Computed values

We ran r2SCAN on r2SCAN+rVV10 geometries on a surface Rh atom (bonded to 9 Rh, and to C and Al of the adsorbate; 0.2 Å above the adsorbate-free surface's top heavy atom) beside intact adsorbed AlMeCl2 on pristine rhodium (111) substrate (areal coverage of 1.01 per square nanometer) and found that its initial-state Bader charge of Rh (no core hole) is -0.21 e and its Bader charge on Rh in the core-hole state, including the charge of the hole is -0.28 e.